DFT results

| Crystal | Symmetry | Functional | Elastic shear modulus [GPa] | E [GPa] |
|---|---|---|---|---|
| Pd2Si | #189 | DFT-PBE | 48.8 | 134 |